Q: What does r2SCAN meta-GGA give for SrMg11Pd (C2/m) (remark: metallic, and in good metals electrons carry most of the heat)?
A: The bulk-to-shear modulus ratio is 2.16, the longitudinal sound velocity vL is 5.10 km/s, the sound velocity vT (shear mode) is 2.73 km/s, the vm is 3.05 km/s, the Debye temperature is 318 K and the κL,min is 0.72 W/mK.

Q: What does r2SCAN meta-GGA give for rhombohedral HfNi3 intermetallic (R-3m) (remark: metallic, and in good metals electrons carry most of the heat)?
A: The bulk-to-shear modulus ratio is 2.18, the longitudinal sound velocity vL is 5.26 km/s, the sound velocity vT (shear mode) is 2.80 km/s, the vm is 3.13 km/s, the Debye temperature is 401 K and the κL,min is 1.1 W/mK.

Task: estimate the r2SCAN meta-GGA result for orthorhombic Zr2AgAu intermetallic (Pmma) (remark: metallic, and in good metals electrons carry most of the heat).
Answer: bulk-to-shear modulus ratio 2.29, longitudinal sound velocity vL 4.45 km/s, sound velocity vT (shear mode) 2.34 km/s, vm 2.62 km/s, Debye temperature 287 K and κL,min 0.69 W/mK

Task: estimate the r2SCAN meta-GGA result for rhombohedral Sc2RuGa3 intermetallic (R-3m) (remark: metallic, and in good metals electrons carry most of the heat).
Answer: bulk-to-shear modulus ratio 1.75, longitudinal sound velocity vL 5.77 km/s, sound velocity vT (shear mode) 3.29 km/s, vm 3.65 km/s, Debye temperature 426 K and κL,min 1.1 W/mK

Task: estimate the r2SCAN+U result for CaMgVF6 (P-31c).
Answer: bulk-to-shear modulus ratio 2.36, longitudinal sound velocity vL 6.22 km/s, sound velocity vT (shear mode) 3.24 km/s, vm 3.62 km/s, Debye temperature 459 K and κL,min 1.3 W/mK

Q: What does r2SCAN meta-GGA give for SrAu2Sn2 (P21/m) (remark: metallic, and in good metals electrons carry most of the heat)?
A: The bulk-to-shear modulus ratio is 4.35, the longitudinal sound velocity vL is 3.09 km/s, the sound velocity vT (shear mode) is 1.30 km/s, the vm is 1.47 km/s, the Debye temperature is 149 K and the κL,min is 0.37 W/mK.

Q: What does r2SCAN+U give for orthorhombic copper iron oxide (Cu2FeO4) (Imma)?
A: The bulk-to-shear modulus ratio is 2.76, the longitudinal sound velocity vL is 6.74 km/s, the sound velocity vT (shear mode) is 3.33 km/s, the vm is 3.74 km/s, the Debye temperature is 513 K and the κL,min is 1.6 W/mK.

Task: estimate the r2SCAN meta-GGA result for orthorhombic Ti2TaMo3 intermetallic (Cmmm) (remark: metallic, and in good metals electrons carry most of the heat).
Answer: bulk-to-shear modulus ratio 6.54, longitudinal sound velocity vL 4.93 km/s, sound velocity vT (shear mode) 1.76 km/s, vm 2.00 km/s, Debye temperature 236 K and κL,min 0.74 W/mK